Compound; Symmetry; System; Theory; Result
TaMo2Te5I; Pmmn; orbitals: I Mo Ta Te; r2SCAN+rVV10; "exfoliation energy 23.3 meV/Å²; share of I s at the top of a free layer's filled states 0.00 %; share of I p at the top of a free layer's filled states 2 %; share of Mo s at the top of a free layer's filled states 0.00 %; share of Mo d at the top of a free layer's filled states 54 %; share of Ta s at the top of a free layer's filled states 0.00 %"
NaBa3Cu3P3; R3m; -; r2SCAN+rVV10; "exfoliation energy 28.2 meV/Å²; exfoliation energy without the dispersion term 19.7 meV/Å²"
Ba2CuP; P63/mmc; -; r2SCAN+rVV10; "exfoliation energy 49.2 meV/Å²; exfoliation energy without the dispersion term 39.2 meV/Å²"
Ni(NO3)2·2H2O; P2_1/c; -; r2SCAN+U+rVV10; exfoliation energy 31.8 meV/Å²
metaarsenic acid (HAsO3); C2/c; -; r2SCAN+D4; exfoliation energy 53.7 meV/Å²
K2Br; P6_3/mmc; -; r2SCAN+rVV10; "exfoliation energy 30.2 meV/Å²; exfoliation energy without the dispersion term 27.3 meV/Å²"
RbNaO; R-3m; -; r2SCAN+rVV10; exfoliation energy 10.7 meV/Å²
Mn2Ga2Se5; P-3m1; -; r2SCAN+rVV10; exfoliation energy 16.3 meV/Å²
Co2TcO4(OH)3; P21/m; -; r2SCAN+U+rVV10; exfoliation energy 12.6 meV/Å²
Bi2MoO6; P-42_1m; -; r2SCAN+rVV10; "exfoliation energy 44.0 meV/Å²; exfoliation energy without the dispersion term 26.0 meV/Å²"
NiGaS2Cl; R3m; -; r2SCAN+rVV10; exfoliation energy 21.1 meV/Å²
Tl2Ge6S7; Cm; -; vdW-DF3-opt2; exfoliation energy 19.8 meV/Å²
Tl2Ge7S8; P2_1/c; -; vdW-DF3-opt2; "exfoliation energy 21.5 meV/Å²; depth of a free layer's highest filled level below the vacuum's 4.07 eV; net moment of a free layer 0 μB per nm²; theoretical excess of a free layer's least direct gap over its band gap 0.11 eV; theoretical excess of a free layer's band gap over the crystal's 0.43 eV"
Mn3O2(TeO3)2; C2/m; -; r2SCAN+U+rVV10; "exfoliation energy 25.1 meV/Å²; exfoliation energy without the dispersion term 10.2 meV/Å²"
K6YZr4Se10; R-3m; -; r2SCAN+rVV10; "exfoliation energy 34.6 meV/Å²; exfoliation energy without the dispersion term 29.2 meV/Å²"
CsTa8Ru4S2; Cmcm; -; r2SCAN+rVV10; exfoliation energy 19.7 meV/Å²